Calculated properties

crystal; system; functional; remark; result
amorphous In-Ga-Zn oxide (In:Ga:Zn = 1:3:2); "O atom (neighbours Ga at 1.80 Å (which has 4 O), Ga at 1.86 Å (4 O), Zn at 2.05 Å (5 O); 3.01 Å from the defect) at an O vacancy (charge 0; the missing O was bonded to 1 In and 2 Ga; nearest metals Ga at 1.8 Å, In at 1.8 Å, Ga at 2.8 Å, Ga at 3.3 Å and Zn at 3.3 Å)"; DFT (r2SCAN); "such values missed their lab check; a learned potential made the glass"; "quadrupole coupling C_Q of ¹⁷O -4.34 MHz; field-gradient asymmetry η 0.78"
amorphous In-Ga-Zn-O (In:Ga:Zn = 2:1:3); O atom (bonded to 1 In and 3 Zn at 1.97 to 2.21 Å), no defects, quench #3; r2SCAN with semicore states; "such values missed their lab check; a learned potential made the glass"; quadrupole coupling C_Q of ¹⁷O -3.50 MHz
a-In2O3; "O atom (bonded to 3 In; 3.62 Å from the defect) at interstitial H (charge +1; as a hydroxyl; nearest metals In at 2.5 Å, In at 2.6 Å, In at 2.6 Å, In at 3.0 Å and In at 3.4 Å)"; LAK on r2SCAN geometries; "such values missed their lab check; a learned potential made the glass"; quadrupole coupling C_Q of ¹⁷O 4.44 MHz
non-crystalline Ga-Zn oxide of metal composition Ga:Zn = 5:1; "O atom (bonded to 1 Ga and 2 Zn; 3.92 Å from the defect) at an O vacancy (charge +2; the missing O was bonded to 3 Ga; nearest metals Ga at 2.0 Å, Ga at 2.2 Å, Ga at 2.2 Å, Ga at 3.1 Å and Ga at 3.6 Å)"; DFT (r2SCAN); "such values missed their lab check; a learned potential made the glass"; "quadrupole coupling C_Q of ¹⁷O 5.22 MHz; field-gradient asymmetry η 0.49"
non-crystalline In-Ga oxide of metal composition In:Ga = 2:1; "O atom (bonded to 4 In; 3.03 Å from the defect) at interstitial H (charge -1; as a hydroxyl; nearest metals Ga at 2.4 Å, In at 2.5 Å, In at 2.6 Å, In at 2.6 Å and In at 2.9 Å)"; LAK on r2SCAN geometries; "such values missed their lab check; a learned potential made the glass; it may ionize in a larger cell; metals trap two of the electrons, and in HSE06 such forms are almost never as stable as charge +1"; quadrupole coupling C_Q of ¹⁷O 1.61 MHz
amorphous In-Ga oxide (In:Ga = 1:2); "O atom (bonded to 3 In and 1 Ga; to 2 In and 2 Ga without the defect; 3.55 Å from the defect) at an O vacancy (charge 0; the missing O was bonded to 3 Ga; nearest metals Ga at 1.6 Å, Ga at 2.0 Å, Ga at 2.1 Å, In at 3.3 Å and Ga at 3.4 Å)"; LAK on r2SCAN geometries; "such values missed their lab check; a learned potential made the glass; includes a lasting rearrangement of the glass"; quadrupole coupling C_Q of ¹⁷O 2.39 MHz
amorphous In-Ga-Zn-O (In:Ga:Zn = 5:1:6); O atom (bonded to 1 In, 1 Ga and 1 Zn at 1.82 to 2.10 Å), no defects, quench #6; r2SCAN with semicore states; "such values missed their lab check; a learned potential made the glass"; quadrupole coupling C_Q of ¹⁷O 5.32 MHz
amorphous In-Ga-Zn-O (In:Ga:Zn = 2:1:2); "O atom (bonded to 3 In and 1 Zn; 2.97 Å from the defect) at interstitial H (charge +1; as a hydroxyl; nearest metals Zn at 2.4 Å, Zn at 2.4 Å, In at 2.5 Å, In at 2.6 Å and Ga at 2.7 Å)"; DFT (r2SCAN); "such values missed their lab check; a learned potential made the glass; the sign means little, as η is near 1"; "quadrupole coupling C_Q of ¹⁷O -1.52 MHz; field-gradient asymmetry η 0.92"
non-crystalline In-Ga oxide of metal composition In:Ga = 3:1; "O atom (bonded to 3 In and 1 Ga; 2.56 Å from the defect) at interstitial H (charge +1; as a hydroxyl; nearest metals In at 2.6 Å, Ga at 2.6 Å, Ga at 2.7 Å, In at 2.9 Å and In at 2.9 Å)"; DFT (r2SCAN); "such values missed their lab check; a learned potential made the glass"; "quadrupole coupling C_Q of ¹⁷O 2.81 MHz; field-gradient asymmetry η 0.43"
non-crystalline In-Zn oxide of metal composition In:Zn = 2:1; O atom (bonded to 2 In and 2 Zn at 1.96 to 2.30 Å), no defects, quench #8; r2SCAN with semicore states; "such values missed their lab check; a learned potential made the glass"; quadrupole coupling C_Q of ¹⁷O 1.87 MHz
amorphous In-Ga-Zn-O (In:Ga:Zn = 3:2:1); "O atom (neighbours Ga at 1.81 Å (which has 4 O), In at 2.15 Å (6 O), In at 2.17 Å (4 O); 2.85 Å from the defect) at an O vacancy holding one H (charge -1; as H on metal; the missing O was bonded to 2 In, 1 Ga and 1 Zn; nearest metals Ga at 2.1 Å, In at 2.1 Å, Zn at 2.5 Å, In at 2.5 Å and In at 3.6 Å)"; HSE06 on r2SCAN geometries; "such values missed their lab check; a learned potential made the glass; metals trap two of the electrons, and in HSE06 such forms are almost never as stable as charge +1; includes a lasting rearrangement of the glass"; "quadrupole coupling C_Q of ¹⁷O 5.18 MHz; field-gradient asymmetry η 0.32"
amorphous In-Ga-Zn-O (In:Ga:Zn = 1:1:2); "O atom (bonded to 2 Ga and 1 Zn; 2.81 Å from the defect) at an O vacancy holding one H (charge +1; as H on metal; the missing O was bonded to 1 Ga and 2 Zn; nearest metals Ga at 1.9 Å, Zn at 1.9 Å, Zn at 2.5 Å, Ga at 3.3 Å and Zn at 3.4 Å)"; DFT (r2SCAN); "such values missed their lab check; a learned potential made the glass"; "quadrupole coupling C_Q of ¹⁷O 5.22 MHz; field-gradient asymmetry η 0.20"
a-Ga2O3; "O atom (bonded to 3 Ga; 2.45 Å from the defect) (the higher in coupling of 2 such) at an O vacancy holding one H (charge -1; as H on metal; the missing O was bonded to 3 Ga; nearest metals Ga at 1.7 Å, Ga at 1.9 Å, Ga at 2.1 Å, Ga at 3.1 Å and Ga at 3.3 Å)"; DFT (r2SCAN); "such values missed their lab check; a learned potential made the glass; metals trap two of the electrons; includes a lasting rearrangement of the glass"; "quadrupole coupling C_Q of ¹⁷O 5.54 MHz; field-gradient asymmetry η 0.43"
amorphous In-Ga oxide (In:Ga = 1:5); "O atom (bonded to 3 Ga; 2.77 Å from the defect) at an O vacancy holding two H (charge 0; as two H on metals; the missing O was bonded to 3 Ga; nearest metals Ga at 1.9 Å, Ga at 2.0 Å, Ga at 2.1 Å, Ga at 3.7 Å and Ga at 3.9 Å)"; LAK on r2SCAN geometries; "such values missed their lab check; a learned potential made the glass"; quadrupole coupling C_Q of ¹⁷O 6.69 MHz
non-crystalline Ga-Zn oxide of metal composition Ga:Zn = 2:1; "O atom (bonded to 2 Ga and 1 Zn; 3.64 Å from the defect) (the lower in coupling of 2 such) at interstitial H (charge -1; as H on metal; nearest metals Zn at 1.6 Å, Ga at 1.9 Å, Ga at 2.9 Å, Ga at 2.9 Å and Ga at 3.0 Å)"; LAK on r2SCAN geometries; "such values missed their lab check; a learned potential made the glass; usually not the lowest form at this charge"; quadrupole coupling C_Q of ¹⁷O 3.64 MHz
non-crystalline Ga-Zn oxide of metal composition Ga:Zn = 1:1; O atom (bonded to 2 Ga and 2 Zn at 1.85 to 2.32 Å), no defects, quench #8; r2SCAN with semicore states; "such values missed their lab check; a learned potential made the glass"; quadrupole coupling C_Q of ¹⁷O 4.67 MHz
non-crystalline In-Zn oxide of metal composition In:Zn = 1:3; O atom (bonded to 1 In and 2 Zn at 1.88 to 2.10 Å), no defects, quench #6; r2SCAN with semicore states; "such values missed their lab check; a learned potential made the glass"; quadrupole coupling C_Q of ¹⁷O 2.87 MHz
non-crystalline In-Zn oxide of metal composition In:Zn = 1:5; "O atom (bonded to 1 In and 3 Zn; 3.10 Å from the defect) at an O vacancy holding two H (charge 0; as two H on metals; the missing O was bonded to 2 In and 2 Zn; nearest metals Zn at 2.1 Å, Zn at 2.1 Å, In at 2.2 Å, In at 2.8 Å and Zn at 3.2 Å)"; HSE06 on r2SCAN geometries; "such values missed their lab check; a learned potential made the glass"; quadrupole coupling C_Q of ¹⁷O 2.17 MHz
non-crystalline In-Ga oxide of metal composition In:Ga = 1:1; "O atom (bonded to 2 In and 1 Ga; 2.67 Å from the defect) at interstitial H (charge -1; as H on metal; nearest metals In at 1.8 Å, In at 2.2 Å, In at 2.5 Å, Ga at 3.0 Å and Ga at 3.2 Å)"; DFT (r2SCAN); "such values missed their lab check; a learned potential made the glass; usually not the lowest form at this charge"; "quadrupole coupling C_Q of ¹⁷O 4.85 MHz; field-gradient asymmetry η 0.43"
amorphous In-Ga-Zn-O (In:Ga:Zn = 3:1:1); "O atom (bonded to 3 In and 1 Zn; 2.94 Å from the defect) at an O vacancy holding one H (charge -1; as H on metal; the missing O was bonded to 2 In and 2 Zn; nearest metals Zn at 1.9 Å, In at 2.2 Å, In at 2.3 Å, Zn at 2.3 Å and Zn at 3.0 Å)"; HSE06 on r2SCAN geometries; "such values missed their lab check; a learned potential made the glass; it may ionize in a larger cell; metals trap two of the electrons, and in HSE06 such forms are almost never as stable as charge +1"; quadrupole coupling C_Q of ¹⁷O -2.47 MHz
amorphous In-Ga-Zn-O (In:Ga:Zn = 1:3:6); "O atom (neighbours Ga at 1.77 Å (which has 4 O), Zn at 1.92 Å (4 O), Zn at 2.11 Å (4 O); 2.22 Å from the defect) at an O vacancy holding one H (charge +1; as H on metal; the missing O was bonded to 2 Ga and 2 Zn; nearest metals Zn at 1.8 Å, Ga at 1.9 Å, Ga at 2.4 Å, Zn at 2.4 Å and Ga at 3.5 Å)"; DFT (r2SCAN); "such values missed their lab check; a learned potential made the glass"; "quadrupole coupling C_Q of ¹⁷O -4.18 MHz; field-gradient asymmetry η 0.79"
amorphous In-Ga-Zn-O (In:Ga:Zn = 1:4:1); "O atom (bonded to 3 Ga; 3.72 Å from the defect) at interstitial H (charge -1; as a hydroxyl; nearest metals Zn at 2.3 Å, Ga at 2.3 Å, In at 2.5 Å, Ga at 2.8 Å and Ga at 3.0 Å)"; HSE06 on r2SCAN geometries; "such values missed their lab check; a learned potential made the glass; metals trap two of the electrons, and in HSE06 such forms are almost never as stable as charge +1"; quadrupole coupling C_Q of ¹⁷O 4.35 MHz
amorphous In-Zn oxide (In:Zn = 1:1); "O atom (bonded to 1 In and 2 Zn; to 2 In and 2 Zn without the defect; 3.00 Å from the defect) at an O vacancy (charge +2; the missing O was bonded to 1 In and 2 Zn; nearest metals Zn at 2.0 Å, Zn at 2.1 Å, In at 2.2 Å, Zn at 3.4 Å and Zn at 3.6 Å)"; LAK on r2SCAN geometries; "such values missed their lab check; a learned potential made the glass"; quadrupole coupling C_Q of ¹⁷O 3.76 MHz
amorphous In-Ga-Zn oxide (In:Ga:Zn = 1:2:1); "O atom (bonded to 3 Ga and 1 Zn; to 2 Ga and 1 Zn without the defect; 3.84 Å from the defect) at interstitial H (charge +1; as a hydroxyl; nearest metals Ga at 2.5 Å, Ga at 2.5 Å, Zn at 2.9 Å, In at 3.0 Å and In at 3.9 Å)"; DFT (r2SCAN); "such values missed their lab check; a learned potential made the glass"; "quadrupole coupling C_Q of ¹⁷O 5.59 MHz; field-gradient asymmetry η 0.27"